We ran DFT-r2SCAN on CdCu2SiTe2S2 in C2 (remark: signs depend on the cell's orientation) and found that its Pockels coefficient (r32) is 3.58 pm/V, its Pockels coefficient (r43) is 3.15 pm/V, its Pockels coefficient (r63) is 2.42 pm/V, its Pockels coefficient (r52) is 2.31 pm/V, its Pockels coefficient (r22) is 2.20 pm/V and its Pockels coefficient (r41) is 1.98 pm/V.

We ran DFT-r2SCAN on CaSrNF in R3m (remark: signs depend on the cell's orientation) and found that its Pockels coefficient (r13) is 6.20 pm/V, its Pockels coefficient (r51) is 2.84 pm/V, its Pockels coefficient (r22) is 2.63 pm/V and its Pockels coefficient (r33) is -0.17 pm/V.

We ran r²SCAN and r²SCAN+rVV10 on ZnGa2Te2S2 in P1 (remark: signs depend on the cell's orientation) and found that its Pockels coefficient (r23) is -1.19 pm/V, its Pockels coefficient (r42) is -1.18 pm/V, its Pockels coefficient (r33) is -1.12 pm/V, its Pockels coefficient (r11) is 0.86 pm/V, its Pockels coefficient (r53) is 0.67 pm/V and its Pockels coefficient (r21) is -0.39 pm/V.

When BaB4O7 in Pmn21 is calculated with DFT-r2SCAN (remark: signs depend on the cell's orientation), the Pockels coefficient (r13) is -0.73 pm/V, the Pockels coefficient (r51) is -0.50 pm/V, the Pockels coefficient (r33) is 0.44 pm/V, the Pockels coefficient (r23) is -0.29 pm/V and the Pockels coefficient (r42) is -0.26 pm/V.

When t-Na3SbS4 is calculated with DFT-r2SCAN (remark: signs depend on the cell's orientation), the Pockels coefficient (r63) is 4.55 pm/V and the Pockels coefficient (r41) is 3.10 pm/V.

We ran DFT-r2SCAN on TaSrO2N in Cc (remark: signs depend on the cell's orientation) and found that its Pockels coefficient (r33) is 36.3 pm/V, its Pockels coefficient (r11) is -29.4 pm/V, its Pockels coefficient (r31) is -28.7 pm/V, its Pockels coefficient (r51) is 26.1 pm/V, its Pockels coefficient (r13) is 21.0 pm/V and its Pockels coefficient (r21) is -19.2 pm/V.

When ordered In0.5Al0.5Sb in P-4m2 is calculated with r²SCAN and r²SCAN+rVV10 (remark: signs depend on the cell's orientation), the Pockels coefficient (r51) is 3.32 pm/V and the Pockels coefficient (r13) is 2.88 pm/V.

We ran DFT-r2SCAN on wurtzite LiCl (remark: signs depend on the cell's orientation) and found that its Pockels coefficient (r33) is 1.67 pm/V, its Pockels coefficient (r13) is -0.58 pm/V and its Pockels coefficient (r51) is -0.50 pm/V.

When Bi2AgSbS6 in R3 is calculated with r²SCAN and r²SCAN+rVV10 (remark: signs depend on the cell's orientation), the Pockels coefficient (r33) is 5.23 pm/V, the Pockels coefficient (r22) is 5.21 pm/V, the Pockels coefficient (r13) is 4.85 pm/V, the Pockels coefficient (r11) is -3.30 pm/V, the Pockels coefficient (r51) is 3.29 pm/V and the Pockels coefficient (r41) is -1.37 pm/V.

We ran DFT-r2SCAN on WSr3N4 in Pmn21 (remark: signs depend on the cell's orientation) and found that its Pockels coefficient (r33) is 5.01 pm/V, its Pockels coefficient (r23) is -2.16 pm/V, its Pockels coefficient (r13) is -2.06 pm/V, its Pockels coefficient (r51) is -1.58 pm/V and its Pockels coefficient (r42) is -1.22 pm/V.

When Ag2SiSe3 in Cmc21 is calculated with r²SCAN and r²SCAN+rVV10 (remark: signs depend on the cell's orientation), the Pockels coefficient (r51) is 4.22 pm/V, the Pockels coefficient (r13) is 3.55 pm/V, the Pockels coefficient (r33) is -3.22 pm/V, the Pockels coefficient (r23) is 2.81 pm/V and the Pockels coefficient (r42) is 2.07 pm/V.

We ran DFT-r2SCAN on ordered In0.25Ga0.75N in Cm (remark: signs depend on the cell's orientation) and found that its Pockels coefficient (r62) is -0.34 pm/V, its Pockels coefficient (r11) is 0.33 pm/V, its Pockels coefficient (r53) is 0.27 pm/V and its Pockels coefficient (r31) is -0.06 pm/V.

When BaP2F12 in P1 is calculated with r²SCAN and r²SCAN+rVV10 (remark: signs depend on the cell's orientation), the Pockels coefficient (r21) is -0.10 pm/V, the Pockels coefficient (r32) is 0.10 pm/V, the Pockels coefficient (r23) is 0.07 pm/V, the Pockels coefficient (r31) is -0.06 pm/V, the Pockels coefficient (r11) is 0.06 pm/V and the Pockels coefficient (r62) is -0.04 pm/V.

When MgTiSiO5 in Cc is calculated with DFT-r2SCAN (remark: signs depend on the cell's orientation), the Pockels coefficient (r23) is -8.80 pm/V, the Pockels coefficient (r21) is 1.73 pm/V, the Pockels coefficient (r42) is -1.50 pm/V and the Pockels coefficient (r62) is -0.38 pm/V.

We ran DFT-r2SCAN on BaBi2Ga2O7 in C2 (remark: signs depend on the cell's orientation) and found that its Pockels coefficient (r63) is 0.78 pm/V and its Pockels coefficient (r61) is -0.59 pm/V.

When AlRhZrMg in F-43m is calculated with DFT-r2SCAN (remark: signs depend on the cell's orientation), the Pockels coefficient (r41) is 0.24 pm/V.

When Tl4GeS4 in Cc is calculated with r²SCAN and r²SCAN+rVV10 (remark: signs depend on the cell's orientation), the Pockels coefficient (r53) is 0.73 pm/V, the Pockels coefficient (r62) is 0.59 pm/V, the Pockels coefficient (r23) is 0.44 pm/V and the Pockels coefficient (r21) is 0.41 pm/V.

When Ga2BaSe4 in I422 is calculated with r²SCAN and r²SCAN+rVV10 (remark: signs depend on the cell's orientation), the Pockels coefficient (r41) is -0.27 pm/V.

When ordered Ga0.75Al0.25N in Pm is calculated with DFT-r2SCAN (remark: signs depend on the cell's orientation), the Pockels coefficient (r11) is 0.86 pm/V, the Pockels coefficient (r31) is -0.42 pm/V, the Pockels coefficient (r21) is -0.41 pm/V, the Pockels coefficient (r62) is -0.18 pm/V, the Pockels coefficient (r53) is -0.17 pm/V and the Pockels coefficient (r33) is 0.16 pm/V.

We ran DFT-r2SCAN on PtSi3P2 in P1 (remark: signs depend on the cell's orientation) and found that its Pockels coefficient (r63) is -0.49 pm/V, its Pockels coefficient (r23) is -0.28 pm/V, its Pockels coefficient (r32) is 0.25 pm/V, its Pockels coefficient (r11) is -0.25 pm/V, its Pockels coefficient (r42) is -0.24 pm/V and its Pockels coefficient (r22) is 0.18 pm/V.

When gamma-AlBaF5 is calculated with DFT-r2SCAN (remark: signs depend on the cell's orientation), the Pockels coefficient (r41) is -0.06 pm/V and the Pockels coefficient (r52) is 0.01 pm/V.

When kurgantaite SrCaB5O9Cl·H2O is calculated with DFT-r2SCAN (remark: signs depend on the cell's orientation), the Pockels coefficient (r42) is 2.82 pm/V, the Pockels coefficient (r12) is 2.43 pm/V, the Pockels coefficient (r62) is -2.19 pm/V, the Pockels coefficient (r51) is 1.41 pm/V, the Pockels coefficient (r32) is 1.34 pm/V and the Pockels coefficient (r13) is 1.23 pm/V.

When SnAu2BaS4 in C2221 is calculated with r²SCAN and r²SCAN+rVV10 (remark: signs depend on the cell's orientation), the Pockels coefficient (r63) is -2.29 pm/V, the Pockels coefficient (r41) is -2.25 pm/V and the Pockels coefficient (r52) is -0.22 pm/V.

We ran DFT-r2SCAN on PdNa2S2 in Cmc21 (remark: signs depend on the cell's orientation) and found that its Pockels coefficient (r51) is -3.44 pm/V, its Pockels coefficient (r33) is 1.72 pm/V, its Pockels coefficient (r13) is -1.48 pm/V, its Pockels coefficient (r23) is -0.90 pm/V and its Pockels coefficient (r42) is 0.18 pm/V.

We ran DFT-r2SCAN on CuAsO2 in C2 (remark: signs depend on the cell's orientation) and found that its Pockels coefficient (r52) is -0.55 pm/V and its Pockels coefficient (r22) is -0.52 pm/V.

When SnGaAgSe4 in I-4 is calculated with r²SCAN and r²SCAN+rVV10 (remark: signs depend on the cell's orientation), the Pockels coefficient (r41) is -5.61 pm/V, the Pockels coefficient (r63) is -4.23 pm/V, the Pockels coefficient (r13) is 1.22 pm/V and the Pockels coefficient (r51) is 0.78 pm/V.

We ran r²SCAN and r²SCAN+rVV10 on γ-InSe in R3m (remark: signs depend on the cell's orientation) and found that its Pockels coefficient (r22) is -3.00 pm/V, its Pockels coefficient (r33) is -1.05 pm/V, its Pockels coefficient (r51) is 0.16 pm/V and its Pockels coefficient (r13) is 0.04 pm/V.

We ran DFT-r2SCAN on gamma-AlLiSiO4 (remark: signs depend on the cell's orientation) and found that its Pockels coefficient (r33) is 0.29 pm/V, its Pockels coefficient (r13) is -0.25 pm/V, its Pockels coefficient (r31) is 0.24 pm/V, its Pockels coefficient (r51) is -0.20 pm/V, its Pockels coefficient (r62) is 0.17 pm/V and its Pockels coefficient (r53) is 0.15 pm/V.

When Ca4GeSe5 in I4 is calculated with r²SCAN and r²SCAN+rVV10 (remark: signs depend on the cell's orientation), the Pockels coefficient (r33) is -12.0 pm/V, the Pockels coefficient (r51) is -4.72 pm/V, the Pockels coefficient (r13) is -1.32 pm/V and the Pockels coefficient (r41) is 0.59 pm/V.

When Ga2SrO4 in P21 is calculated with DFT-r2SCAN (remark: signs depend on the cell's orientation), the Pockels coefficient (r41) is 0.25 pm/V and the Pockels coefficient (r63) is -0.03 pm/V.

We ran DFT-r2SCAN on AlLa3O6 in Cmc21 (remark: signs depend on the cell's orientation) and found that its Pockels coefficient (r51) is -1.63 pm/V, its Pockels coefficient (r13) is -1.38 pm/V, its Pockels coefficient (r23) is -1.36 pm/V, its Pockels coefficient (r33) is 0.42 pm/V and its Pockels coefficient (r42) is -0.33 pm/V.

When SnAg2CaS4 in I-42m is calculated with r²SCAN and r²SCAN+rVV10 (remark: signs depend on the cell's orientation), the Pockels coefficient (r41) is 4.02 pm/V and the Pockels coefficient (r63) is 2.41 pm/V.